| crystal | symmetry | case | method | remark | result | experiment |
|---|---|---|---|---|---|---|
| C1 N2 Nb1 Ta1 V1 | #38 | biaxially strained by +3% in the (010) plane | r2SCAN | - | lattice constant a 5.819 Å; lattice constant b 8.858 Å; lattice constant c 5.270 Å; density 8.922 g/cm³; mean distance to the nearest neighbour 2.074 Å; shortest distance from Ta to its first shell of neighbours 2.188 Å | - |
| AuCoSn2 | P3m1 | +1% biaxial strain in the (0001) plane | PBEsol | doubtful: the average over energy may be far from the value at the Fermi level itself, and can even change the other way | density of states within about 0.4 eV of the Fermi level 0.680 states/eV per atom | - |
| Cu1 Ga1 O2 | #36 | biaxially strained by -1.5% in the (001) plane | PBE | - | density of states within about 0.2 eV of the Fermi level 0.394 states/eV per atom | - |
| In | I4/mmm | - | MACE-MPA-0 (machine-learned potential) | doubtful | shear modulus (Hill average) 3.20 GPa; Young's modulus (Hill average) 9.27 GPa; elastic constant C11 35.88 GPa; elastic constant C12 23.69 GPa; elastic constant C13 28.16 GPa; elastic constant C33 31.10 GPa | shear modulus = 3.8 GPa (tetragonal), Young's modulus = 10.6 GPa (tetragonal (tI2), 298 K), C11 = 44.5 GPa (single crystal, 293 K), C12 = 40.06 GPa (bct, single crystal, 300 K), C13 = 41.2 GPa (tetragonal, single crystal), C33 = 44.4 GPa (single crystal, 293 K) |